Calculations on the neutral Pb vacancy (VPb) (site 1 of 2) in PtNiPb2O6 (R3, rhombohedral) (40-atom cell) with r²SCAN-L (remark: not the ground state) yield a density of electronic states g(E) within roughly 0.4 eV on either side of the Fermi level of 0.296 states/eV per atom, a degree of spin polarisation around EF of -15.51 %, a net magnetic moment of the simulation cell (spin only) of 7.003 μ_B and a maximum site-projected spin moment of 1.516 μ_B.
Calculations on Fe4PtPd3 (Cmmm, orthorhombic) with PBEsol yield a density of electronic states g(E) within roughly 0.4 eV on either side of the Fermi level of 0.744 states/eV per atom, a degree of spin polarisation around EF of -49.37 % and a maximum site-projected spin moment of 2.934 μ_B.
Calculations on a neutral Si antisite on the Mg site (SiMg) (site 2 of 2) in Mg2YSi2 (P4/mmm, tetragonal) (30-atom cell) with HSE06 yield a density of electronic states g(E) within roughly 0.4 eV on either side of the Fermi level of 0.298 states/eV per atom.
Calculations on Pd5In6 (C2/m, monoclinic) with LDA yield a density of electronic states g(E) within roughly 0.4 eV on either side of the Fermi level of 0.359 states/eV per atom.
With AM05, we obtain for FeRuCoNi (Fmmm, orthorhombic) a density of electronic states g(E) within roughly 0.4 eV on either side of the Fermi level of 1.302 states/eV per atom, a degree of spin polarisation around EF of -0.69 % and a maximum site-projected spin moment of 2.303 μ_B.
With optB86b-vdW, we obtain for Mn2Pd3Au6 (C2/m, monoclinic) a density of electronic states g(E) within roughly 0.4 eV on either side of the Fermi level of 0.397 states/eV per atom, a degree of spin polarisation around EF of -24.88 % and a maximum site-projected spin moment of 3.884 μ_B.
Calculations on Zn incorporated on the Ge sublattice (ZnGe) (site 1 of 2) in SrLaRu2Ge2 (P4mm, tetragonal) (1 in 8) with AM05 yield a density of electronic states g(E) within roughly 0.4 eV on either side of the Fermi level of 0.637 states/eV per atom.
Calculations on a neutral In antisite on the Ni site (InNi) in InNiSn (F-43m, cubic) (24-atom cell) with rMS-RPBEl yield a density of electronic states g(E) within roughly 0.4 eV on either side of the Fermi level of 0.349 states/eV per atom.